Simulation summary

We ran DFT (PBEsol) on Hf2ZrAl3 [Cmmm] and found that its softest optical mode frequency at q = 0 (negative if unstable) is 126.9 cm⁻¹.

We ran PET-OMAD-S (machine-learned potential) on Cd3SnSeTe3 [R3m] (with the lattice vectors of Cd3ZnSeTe3) and found that its softest optical mode frequency at q = 0 (negative if unstable) is -29.26 cm⁻¹.

When FeO2 [P42nm] (+0.8% uniaxial strain along [100]) is calculated with hybrid DFT (HSE06), the largest local magnetic moment (spin contribution) is 1.880 Bohr magnetons.

We ran DFT (r2SCAN) on ordered AlAs0.5Sb0.5 [I-42d] (biaxially strained by -1.2% in the (001) plane) and found that its strain energy is 2.454 meV atom⁻¹ and its average in-plane normal stress (+ tensile, − compressive) is -1.274 GPa.

We ran hybrid DFT (HSE06) on InAl2P2As [I-4m2] and found that its softest optical mode frequency at q = 0 (negative if unstable) is 85.62 cm⁻¹.

When Ba2Mg [I4/mmm] is calculated with DFT-LDA (remark: doubtful: it relaxed to a cell whose proportions differ from the given one's by over 8%), the softest optical mode frequency at q = 0 (negative if unstable) is 72.42 cm⁻¹.

When MgZn2S3 [P3m1] (at 1 GPa) is calculated with PBEsol+D3, the cell volume per atom is 19.5 Å³/atom.

When PdAgNiSn2 [P3m1] is calculated with DFT (PBEsol) (remark: without LO-TO splitting), the maximum zone-center phonon frequency (no LO-TO splitting) is 211 cm⁻¹.

When SrCaZr2N4 [P4mm] is calculated with PET-OMAD-S (machine-learned potential), the heat of formation is -1.47 eV atom⁻¹.

We ran DFT (r2SCAN) on Zr2GeTiO8 [I-4] (remark: doubtful: two programs disagree under PBEsol) and found that its c-axis lattice thermal conductivity at 300 K is 4.391 W/(m K).

When Ga4Al3PAs6 [R3m] (+3% strain along [0001], no Poisson relaxation) is calculated with hybrid DFT (HSE06), the calculated E_gap is 1.53 eV.

When MnNiPdO6 [P312] is calculated with LDA (VWN), the largest local magnetic moment (spin contribution) is 2.516 Bohr magnetons.

When BaSr3Mg2Sb2As2 [Cm] is calculated with HISS, the longitudinal wave speed c_L in a polycrystal is 4.047 km/s, the speed of sound (shear waves, polycrystal) is 2.361 km/s and the θ_D from the mean sound velocity is 244.3 K.

We ran TASK on CsBe4P3 [P4/mmm] (P = 8 GPa) and found that its calculated min. direct gap is 1.441 eV.

When Ca2Ag2Al [Immm] is calculated with PET-OMAD-S (machine-learned potential) (remark: without LO-TO splitting), the maximum zone-center phonon frequency (no LO-TO splitting) is 268 cm⁻¹.

When Ba2TcH7 [Cm] is calculated with hybrid DFT (HSE06), the cell volume per atom is 14.2 Å³/atom.